Task: estimate the HSE06 result for Cu replacing Al (CuAl) in α-aluminum oxide (charge -1, spin 1/2, about C1 symmetry, nucleus: O with 3 Al at 1.80 to 1.91 Å and 1 Cu at 2.16 Å, 2.16 Å from the atom with the most spin).
Answer: ¹⁷O principal hyperfine coupling constant (smallest in magnitude) -4.29 MHz, intermediate-magnitude principal value of the ¹⁷O hyperfine tensor -4.33 MHz, ¹⁷O HFC principal value A_ii (greatest in magnitude) -16.8 MHz and A_iso^core(¹⁷O) 2.71 MHz

Q: What does PBEsol give for wurtzite-type GaN with zinc substituted on 8.33% and tantalum on 4.17% of the cation sites (relaxed lattice parameters and positions (zero stress), one Ga₄₂Zn₄Ta₂N₄₈ SQS, no configurational averaging) (remark: not checked against measurements)?
A: The basal-plane static dielectric constant at fixed strain is 10.69 and the ε_33^S (static) is 11.90.

Q: What does r²SCAN+rVV10//rev-vdW-DF2 give for adsorbed layer of F atoms on Rh(211) (surface cell area 1.07 nm²) (remark: the slab's lower magnetic state isn't used)?
A: The E_f per adsorbate at 16.9 nm⁻² (average, referenced to F₂(g)) is -2.59 eV.

Task: estimate the transition-state theory on HSE06-D3(BJ)//r²SCAN+rVV10 result for MoO2Cl2 adsorbed on a full inhibitor layer of (dimethylamino)trimethylsilane (bound by SiMe3(NMe2) + H* → SiC3H9* + C2H7N; 3.0 per nm²), less one molecule per cell, on hydroxylated monoclinic ZrO2(-111), with 4.5 bridging OH per nm² (1.33 nm² cell) (remark: not checked against measurements; with estimated vibrations).
Answer: Arrhenius activation energy E_a,des for desorption of the intact molecule, T = 400 °C 2.18 eV, log10 of the first-order rate constant for molecular desorption in s⁻¹ at 250 °C -2.4, log10 of the first-order rate constant for molecular desorption in s⁻¹ at 400 °C 2.3 and log10 of the first-order rate constant for molecular desorption in s⁻¹ at 550 °C 5.3

Task: estimate the r²SCAN with semicore states result for an In atom (bonded to 6 O at 2.10 to 2.26 Å) in a-InGaZnO₄ (cooling rate 270 K/ps) (melt-quench model no. 7, without defects) (remark: such values missed their lab check, which had only other elements; a learned potential made the glass).
Answer: quadrupole coupling constant C_Q of ¹¹⁵In 217 MHz

Task: estimate the r²SCAN+rVV10 result for a surface Ni atom (bonded to 4 Si, and to C of the adsorbate; level with the adsorbate-free surface's top heavy atom) beside reacted EtCOOH (split into C3H5O (on Ni and Si) and OH (on Si)) on bare (010) surface of NiSi (space group Pnma, b < a and b < c) (surface coverage 0.89 nm⁻²) (remark: the thin slab distorts; the surface is metastable, as it has a lower form; other products may be lower).
Answer: shortest Ni–Si bond length 2.24 Å, largest bonded Ni–Si distance 2.29 Å and interatomic distance of the Ni-C bond (substrate to adsorbate) 2.15 Å

Q: What does r²SCAN+rVV10 give for SiCl₄ adsorbate on a substrate-free MoS₂ monolayer (molecular adsorption, coverage 0.72 nm⁻²)?
A: The energy cost of deforming the surface to its adsorbed geometry is 0.00 eV, the molecular deformation energy on adsorption is 0.00 eV, the interaction energy of adsorbate and substrate frozen in their adsorbed geometries is -0.38 eV, the E_ads,nl (nonlocal dispersion part of the adsorption energy) is -0.30 eV, the adsorption-induced change in zero-point energy is 0.01 eV and the largest harmonic wavenumber of the adsorbed species is 614 1/cm.

Q: What does ωB97M(2)//PBE0-D3(BJ) give for the gas-phase reaction AlCl(NMe2)2 → Al(NMe2)2 + Cl (remark: not checked against measurements)?
A: The DH_298 (bond dissociation enthalpy) is 508.3 kJ/mol.

Task: estimate the HSE06 ΔSCF on r²SCAN+rVV10 geometries result for a Hf atom (in C6H20HfN3O3Zr; bonded to 2 O and 3 N) of the adsorbed product of the step Zr-O-H* + Hf(NMe2)4 → Zr-O-Hf(NMe2)3* + HNMe2 (earlier: ZrCl4 binds at O-H and loses Cl as HCl, then H2O replaces the grafted group's Cl with OH, releasing HCl (three times)) on SiO₂(101) (α-cristobalite, single SiOH: 4.9 nm⁻²) (surface coverage 0.61 nm⁻²) (remark: its lab check passed, but had no case like this; its calibration, in a metal, may not carry over; the product may have lower forms; less sure for a transition metal in a compound).
Answer: binding energy E_b of the hafnium 4f7/2 level with respect to the vacuum level of the surface without adsorbates (calibrated to one measured line) 20.78 eV

Q: What does rev-vdW-DF2 on r²SCAN+rVV10 geometries give for the reaction Si-H + HF → Si-F + H2 of one molecule with one Si-H bond in a-Si:H (10% H, H₁₂Si₁₀₈ cell) (cleaving one typical 1.5 Å bond, attacked Si center with r_Si–H = 1.50 Å and r_Si–Si = 2.30/2.30/2.36 Å, leaving H coordinated by 1 Si) (remark: the same calculation in r2SCAN+rVV10 missed its lab check on reaction energies; a learned potential made the glass; some cells of the glass have a lower form)?
A: The reaction energy ΔE (from the isolated molecule and bare glass, byproduct released as gas, negative if favorable) is -0.95 eV.

Task: estimate the transition-state theory on optB88-vdW//r²SCAN+rVV10 result for the reaction MoCl5 → MoCl4* + Cl* at a full inhibitor layer of butylamine (bound by BuNH2 → C4H10N* + ½ H2; 5.9 per nm²), less one molecule per cell, on clean Mo(110) surface (10 Pa gas pressure, 1.54 nm² cell) (remark: not checked against measurements; from a constrained structure, not a true saddle; the adsorbed precursor is ionized, so this holds only at about one per cell; the rate leaves out the wait in a deeper state, so may be far too fast; the top may be a constrained point on the way into the layer; with estimated vibrations).
Answer: log10 of the first-order rate constant for reaction of the adsorbed species, in s⁻¹, at 400 °C 6.3

Q: What does r²SCAN ΔSCF on r²SCAN+rVV10 geometries give for an O atom (in CH2O2; bonded to H and C) of reacted HCOOH (inserted into a surface Si-Si bond) on Si(100)-(2×1), with one Cl on each dimer atom (coverage 0.85 per nm²) (remark: other products may be lower)?
A: The binding energy E_b of the oxygen 1s level with respect to the vacuum level of the surface without adsorbates (calibrated to one measured line) is 538.52 eV.

Q: What does HSE06 on r²SCAN geometries give for an In atom (bonded to 5 O; 3.13 Å from the defect) at an O vacancy holding one H (charge -1; as H on metal; the missing O was bonded to 3 In and 1 Ga; nearest metals Ga at 1.7 Å, In at 2.4 Å, In at 2.6 Å, In at 2.9 Å and In at 3.4 Å) in a-In–Ga–Zn–O with cation ratio In:Ga:Zn = 3:1:1 (remark: such values missed their lab check, which had only other elements; a learned potential made the glass; it may ionize in a larger cell; metals trap two of the electrons, and in HSE06 such forms are almost never as stable as charge +1; includes a lasting rearrangement of the glass)?
A: The quadrupole coupling constant C_Q of ¹¹⁵In is 189 MHz.

Task: estimate the HSE06 on r²SCAN geometries result for an O atom (bonded to 1 In and 2 Ga; 2.64 Å from the defect) at interstitial H (charge -1; as a hydroxyl; nearest metals Zn at 2.5 Å, Ga at 2.5 Å, Ga at 2.6 Å, Ga at 2.8 Å and Ga at 3.2 Å) in amorphous In-Ga-Zn oxide (In:Ga:Zn = 2:3:1) (remark: such values missed their lab check; a learned potential made the glass; metals trap two of the electrons, and in HSE06 such forms are almost never as stable as charge +1).
Answer: electric quadrupole coupling constant C_Q of the O-17 nucleus 6.21 MHz

Task: estimate the r²SCAN+rVV10 result for a freestanding (001)-oriented Hf₀.₅Zr₀.₅O₂ thin film 6 cation layers thick, cut from the ferroelectric orthorhombic Pca2_1 phase (1 OH⁻ attached to the positive polar surface and 1 H⁺ to the negative one per 53 Å², 1×2 in-plane supercell, polar c axis, Hf planes alternating with Zr planes) (remark: not checked against measurements).
Answer: (d_1,2 − d_bulk)/d_bulk for cation planes numbered from the +P face -2.0 %, (d_2,3 − d_bulk)/d_bulk for cation planes numbered from the +P face 1.4 %, (d_3,4 − d_bulk)/d_bulk for cation planes numbered from the +P face 0.5 %, (d_4,5 − d_bulk)/d_bulk for cation planes numbered from the +P face 2.0 % and (d_5,6 − d_bulk)/d_bulk for cation planes numbered from the +P face 0.1 %

Task: estimate the HSE06 result for N on O's site in monoclinic HfO2 (P21/c) (on the O site with 3 Hf neighbours at a mean 2.08 Å, net spin 0 μB at charge +1 and 1 μB at charge 0) (remark: one charge is never the lowest (negative U); a lower electronic state was found; one vibration describes it poorly; the host also self-traps holes; from an extrapolated curve; such barriers missed their lab check, and real ones can be far lower).
Answer: ΔE_b for h⁺ capture (Marcus), initial charge state 0 0.17 eV

Q: What does RPBE ΔSCF on r²SCAN+rVV10 geometries give for a surface Al atom (bonded to 6 Ru and 3 Al, and to Ti of the adsorbate; 0.2 Å below the adsorbate-free surface's top heavy atom; one of 2 alike) beside intact adsorbed TiI4 on bare RuAl(110) (coverage 1.00 per nm²) (remark: its lab check passed, but had no case like this; partly dissociated, with a bond stretched by over 18%; its calibration, in a metal, may not carry over; at best metastable, as a reacted form is lower)?
A: The E_B(Al 2p3/2) (E_F = 0, calibrated to one experimental line) is 71.64 eV.

Q: What does HSE06 give for N on O's site in rutile SnO2 (P42/mnm) (charge +2, spin 1/2, about C1 symmetry, nucleus: N with 1 O at 1.40 Å and 2 Sn at 2.06 to 2.25 Å, part of the defect and with the most spin) (remark: this charge is never the stable one)?
A: The ¹⁴N principal hyperfine coupling constant (smallest in magnitude) is 0.73 MHz, the ¹⁴N A-tensor eigenvalue of intermediate magnitude is 4.34 MHz, the A(¹⁴N) principal value (largest in magnitude) is 126 MHz and the core spin-polarisation contribution to the ¹⁴N Fermi contact term is -42.3 MHz.

Q: What does r²SCAN + transition-state theory with r²SCAN vibrations give for tetragonal niobium trialuminide (Al₃Nb) (I4/mmm) (TiAl3-type (D0_22), 0.2 at.% Al-rich) (remark: this method missed its lab check on diffusion in compounds; leaves out a mechanism that could be faster; a lower path may exist)?
A: The Arrhenius activation energy of the basal-plane mass-transport diffusion coefficient of Al (not the tracer coefficient) at 300 °C is 3.75 eV, the base-10 logarithm of the in-plane (basal) diffusion coefficient of Al for net transport rather than tracer motion, in cm²/s, at 100 °C is -50.6, the base-10 logarithm of the in-plane (basal) diffusion coefficient of Al for net transport rather than tracer motion, in cm²/s, at 300 °C is -32.9, the base-10 logarithm of the in-plane (basal) diffusion coefficient of Al for net transport rather than tracer motion, in cm²/s, at 400 °C is -28.0, the in-plane (basal) D_0 for net mass transport of Al, non-tracer is 1 cm²/s and the V_a of basal-plane D_Al (net-transport diffusivity, not tracer) is 1.22 atomic volumes.

Q: What does LDA give for GaN (wurtzite), La content 16.7% of cation sites ((0001) film, equibiaxial strain -2%, one SQS realization (Ga₄₀La₈N₄₈), single polarization domain) (remark: not checked against measurements)?
A: The e33 is 0.75 C/m2, the e31 is -0.72 C/m2, the e15 is -0.62 C/m2 and the e31,f is -1.00 C/m2.

Task: estimate the scalar-relativistic r²SCAN result for an isolated pair of neutral I and Ta atoms (lowest electronic state found, classical scattering by the repulsive part of the potential, I striking Ta at rest, by laboratory energy) (remark: not checked against measurements).
Answer: S_n(E = 170 eV) 483 eV Å², S_n(E = 510 eV) 923 eV Å², S_n(E = 1701 eV) 1740 eV Å² and S_n(E = 5104 eV) 2930 eV Å²

Task: estimate the r²SCAN+rVV10 result for the reaction H* + H* → H2(g) (recombinative desorption) at facing atoms of two dimer rows (Ge-H and Ge-H) on otherwise clean Si(001)-(2×1) surface (2.36 nm² surface cell) (remark: a bare dimer is flat rather than buckled in some state).
Answer: TS distance between the two H atoms that become bonded 1.05 Å, TS bond length of the shorter of the two Ge–H bonds that are cleaved 1.91 Å, R(Ge-H) in the transition-state geometry, longer of the two bonds broken 1.92 Å and lower bound on the size of the imaginary frequency along the reaction coordinate at the TS 1032 1/cm

Q: What does r²SCAN-D4//ωB97X-D3(BJ) give for gas-phase dissociative electron capture by Ge(OAc)₂ to give OAc and the rearranged Ge(OAc)⁻ anion (remark: not checked against measurements)?
A: The thermochemical reaction threshold ΔE(0 K) is 3.04 eV.

Q: What does scalar-relativistic r²SCAN give for the chromium–krypton neutral-atom pair in isolation (energetically most favorable electronic state identified)?
A: The energy gap between the two lowest electronic configurations found at 0.25 Å is 0.03 eV, the energy gap between the two lowest electronic configurations found at 0.3 Å is 0.06 eV, the energy gap between the two lowest electronic configurations found at 0.35 Å is 0.01 eV, the energy gap between the two lowest electronic configurations found at 0.4 Å is 0.45 eV, the energy gap between the two lowest electronic configurations found at 0.45 Å is 0.02 eV and the energy gap between the two lowest electronic configurations found at 0.5 Å is 0.53 eV.